Computed values

SrMnCoP2 (#119) / DFT-r2SCAN / Mn 3d PDOS per atom integrated over occupied states: 5.7 / manganese 3d band centre (filled states only, Fermi level at zero): -3.35 eV / Co 3d PDOS per atom integrated over occupied states: 7.9 / cobalt 3d band centre (filled states only, Fermi level at zero): -2.46 eV / P 3p PDOS per atom integrated over occupied states: 4.2 / phosphorus 3p band centre (filled states only, Fermi level at zero): -4.08 eV
V2Ru3Ir (#10) / DFT-r2SCAN / V 3d PDOS per atom integrated over occupied states: 3.8 / vanadium 3d band centre (filled states only, Fermi level at zero): -2.49 eV / Ru 4d PDOS per atom integrated over occupied states: 7.3 / ruthenium 4d band centre (filled states only, Fermi level at zero): -3.07 eV / Ir 5d PDOS per atom integrated over occupied states: 7.8 / iridium 5d band centre (filled states only, Fermi level at zero): -3.83 eV
ScSbO4 (#65) / DFT-r2SCAN / O 2p PDOS per atom integrated over occupied states: 5.0 / band center ε_2p − E_VBM of occupied O states: -2.49 eV
La5Ir3 (#130) / DFT-r2SCAN / La 5d PDOS per atom integrated over occupied states: 2.2 / lanthanum 5d band centre (filled states only, Fermi level at zero): -2.25 eV / La 4f PDOS per atom integrated over occupied states: 0.2 / lanthanum 4f band centre (filled states only, Fermi level at zero): -2.06 eV / Ir 5d PDOS per atom integrated over occupied states: 8.0 / iridium 5d band centre (filled states only, Fermi level at zero): -2.55 eV
Ca10Bi3Sb3 (#189) / r²SCAN+rVV10 / Sb 5p PDOS per atom integrated over occupied states: 4.9 / antimony 5p band centre (filled states only, Fermi level at zero): -2.76 eV
NiPd2Zn3 (#164) / DFT-r2SCAN / Ni 3d PDOS per atom integrated over occupied states: 9.1 / nickel 3d band centre (filled states only, Fermi level at zero): -1.61 eV / Pd 4d PDOS per atom integrated over occupied states: 9.6 / palladium 4d band centre (filled states only, Fermi level at zero): -3.54 eV / Zn 3d PDOS per atom integrated over occupied states: 10 / zinc 3d band centre (filled states only, Fermi level at zero): -7.49 eV
AgTe2S4 (C2/m) / r²SCAN+rVV10 / Ag 4d PDOS per atom integrated over occupied states: 9.8 / silver 4d band centre (filled states only, Fermi level at zero): -3.87 eV / Te 5s PDOS per atom integrated over occupied states: 2.0 / tellurium 5s band centre (filled states only, Fermi level at zero): -11.40 eV / Te 5p PDOS per atom integrated over occupied states: 3.1 / S 3p PDOS per atom integrated over occupied states: 4.6
K2CaAs2O7 (P21/c) / DFT-r2SCAN / O 2p PDOS per atom integrated over occupied states: 5.1 / band center ε_2p − E_VBM of occupied O states: -1.73 eV
Fe(NH3)2PO4 (#62) / r²SCAN+U / N 2p PDOS per atom integrated over occupied states: 4.4 / band center ε_2p − E_VBM of occupied N states: -4.92 eV / H 1s PDOS per atom integrated over occupied states: 0.4 / band center ε_1s − E_VBM of occupied H states: -6.32 eV
Ti6Mn5In (#71) / DFT-r2SCAN / In 5p PDOS per atom integrated over occupied states: 2.9 / indium 5p band centre (filled states only, Fermi level at zero): -2.68 eV
ScMgInSn (#47) / DFT-r2SCAN / Sn 5s PDOS per atom integrated over occupied states: 1.5 / tin 5s band centre (filled states only, Fermi level at zero): -7.79 eV / Sn 5p PDOS per atom integrated over occupied states: 3.2 / tin 5p band centre (filled states only, Fermi level at zero): -3.19 eV
La2CuGe3 (#69) / DFT-r2SCAN / La 5d PDOS per atom integrated over occupied states: 2.2 / lanthanum 5d band centre (filled states only, Fermi level at zero): -2.25 eV / La 4f PDOS per atom integrated over occupied states: 0.1 / lanthanum 4f band centre (filled states only, Fermi level at zero): -1.98 eV / Cu 3d PDOS per atom integrated over occupied states: 9.7 / copper 3d band centre (filled states only, Fermi level at zero): -3.62 eV
C12H8FN2O2V (P-1) / r²SCAN+rVV10 / N 2p PDOS per atom integrated over occupied states: 3.6 / band center ε_2p − E_VBM of occupied N states: -4.55 eV / H 1s PDOS per atom integrated over occupied states: 0.7 / band center ε_1s − E_VBM of occupied H states: -5.80 eV / V 3d PDOS per atom integrated over occupied states: 2.9 / band center ε_3d − E_VBM of occupied V states: -3.03 eV
YTaO2(TeO3)2 (#64) / DFT-r2SCAN / Te 5p PDOS per atom integrated over occupied states: 1.9 / band center ε_5p − E_VBM of occupied Te states: -4.71 eV / O 2p PDOS per atom integrated over occupied states: 4.9 / band center ε_2p − E_VBM of occupied O states: -2.97 eV
SrAuZn (#187) / DFT-r2SCAN / Au 5d PDOS per atom integrated over occupied states: 9.8 / gold 5d band centre (filled states only, Fermi level at zero): -4.78 eV / Zn 3d PDOS per atom integrated over occupied states: 10 / zinc 3d band centre (filled states only, Fermi level at zero): -7.58 eV
Y6P3TeS2 (#12) / DFT-r2SCAN / Y 4d PDOS per atom integrated over occupied states: 2.1 / P 3p PDOS per atom integrated over occupied states: 4.0 / phosphorus 3p band centre (filled states only, Fermi level at zero): -3.38 eV / Te 5s PDOS per atom integrated over occupied states: 1.6 / tellurium 5s band centre (filled states only, Fermi level at zero): -12.73 eV / Te 5p PDOS per atom integrated over occupied states: 4.5
C9H14ClNO4 (#2) / r²SCAN+rVV10 / N 2p PDOS per atom integrated over occupied states: 3.9 / band center ε_2p − E_VBM of occupied N states: -8.09 eV / Cl 3p PDOS per atom integrated over occupied states: 1.4 / band center ε_3p − E_VBM of occupied Cl states: -8.21 eV
La4InGe2 (#122) / DFT-r2SCAN / In 5p PDOS per atom integrated over occupied states: 2.2 / indium 5p band centre (filled states only, Fermi level at zero): -0.81 eV / Ge 4s PDOS per atom integrated over occupied states: 1.4 / germanium 4s band centre (filled states only, Fermi level at zero): -7.55 eV / Ge 4p PDOS per atom integrated over occupied states: 3.0 / germanium 4p band centre (filled states only, Fermi level at zero): -1.39 eV
Mg2Ag6Al (#136) / DFT-r2SCAN / Ag 4d PDOS per atom integrated over occupied states: 9.8 / silver 4d band centre (filled states only, Fermi level at zero): -5.32 eV / Al 3p PDOS per atom integrated over occupied states: 3.0 / aluminum 3p band centre (filled states only, Fermi level at zero): -3.34 eV
MgAu5Zn2 (#42) / DFT-r2SCAN / Au 5d PDOS per atom integrated over occupied states: 9.8 / gold 5d band centre (filled states only, Fermi level at zero): -4.94 eV / Zn 3d PDOS per atom integrated over occupied states: 10 / zinc 3d band centre (filled states only, Fermi level at zero): -7.78 eV
LTT Nd2NiO4 / r²SCAN+U / Nd 5d PDOS per atom integrated over occupied states: 1.3 / band center ε_5d − E_VBM of occupied Nd states: -3.47 eV / Ni 3d PDOS per atom integrated over occupied states: 8.2 / band center ε_3d − E_VBM of occupied Ni states: -2.78 eV / O 2p PDOS per atom integrated over occupied states: 5.0 / band center ε_2p − E_VBM of occupied O states: -2.98 eV
Sr3CaN2 (C2/m) / r²SCAN+rVV10 / N 2p PDOS per atom integrated over occupied states: 4.9 / nitrogen 2p band centre (filled states only, Fermi level at zero): -1.88 eV
ZrV14W (Cmmm) / DFT-r2SCAN / Zr 4d PDOS per atom integrated over occupied states: 3.5 / zirconium 4d band centre (filled states only, Fermi level at zero): -2.02 eV / V 3d PDOS per atom integrated over occupied states: 3.9 / vanadium 3d band centre (filled states only, Fermi level at zero): -1.54 eV / W 5d PDOS per atom integrated over occupied states: 5.2 / tungsten 5d band centre (filled states only, Fermi level at zero): -2.21 eV
YMg14Ni (#38) / DFT-r2SCAN / Y 4d PDOS per atom integrated over occupied states: 3.0 / yttrium 4d band centre (filled states only, Fermi level at zero): -1.41 eV / Ni 3d PDOS per atom integrated over occupied states: 9.1 / nickel 3d band centre (filled states only, Fermi level at zero): -1.39 eV